Q: What does r2SCAN ΔSCF on r2SCAN+rVV10 geometries give for a C atom (in CH3; bonded to 3 H, and to Si of the surface) of reacted GaMe3 (split into C2H6BrGa (with Br from the slab, with no bond to the surface) and CH3 (on Si)) on dimerized Si(100) (2×1) with a monolayer of Br, one on each dimer atom (coverage 0.85 per nm²) (remark: not checked against measurements; other products may be lower)?
A: The C 1s core-electron binding energy shift (ΔCEBE) from C attached to 3 H and one Ga in gaseous Me3Ga is -0.61 eV, the carbon 1s initial-state core-level shift relative to C bonded to 3 H and Ga in gaseous GaMe3 is 1.37 eV and the relaxation part of the C 1s core-level binding-energy shift relative to C with 3 H and Ga neighbors in isolated gas-phase GaMe3 is -1.98 eV.

Task: estimate the r2SCAN+rVV10 result for a shorted FeCAP made of (001)-oriented Pca21 Hf0.5Zr0.5O2 and (111)-oriented, nitrogen-terminated TiN electrodes (8 cation planes thick, ordered alloy, rock-salt TiN strained to fit the film, abrupt single-domain model, polarization counted from cubic fluorite, with 1/2 O added and 1/2 H added for each outermost cation at its top interface, polarized away from the top interface, at the interface that the polarization points away from) (remark: not checked against measurements; an electrode reconstructed; the film reconstructed here).
Answer: N_contacts/A for Zr(film)–Ti(electrode) 11.4 per nm², min. contact length (film Zr to electrode Ti) 3.31 angstrom and average Zr(film)–Ti(electrode) contact distance 3.67 angstrom